When a Br dopant on an O site in GeO (space group Pca2$_{1}$) (1/16 substitution) is calculated with TASK, the net spin moment of the cell is 1 μB and the largest spin moment on one atom is 0.285 μB.
We ran PBEsol on a Bi dopant on a Mo site (site 2 of 3) in WMo$_{3}$S$_{7}$Te (space group Pm) (1/12 substitution) (remark: doubtful) and found that its net spin moment of the cell is 0.295 μB and its largest spin moment on one atom is 0.042 μB.